Calculated properties

When Tl₂NaLaF₆ in I4/m is calculated with DD-PBE0, the computed smallest direct gap is 6.528 eV.